r2SCAN+rVV10 predicts that the NaErS2(0001) [R-3m]/Lu2Si2O7(110) [C2/m] interface has a separation work of 0.545 J/m2, a minimum atom–atom distance between film and substrate of 2.11 Å and an interfacial dipole of -2.19 eV.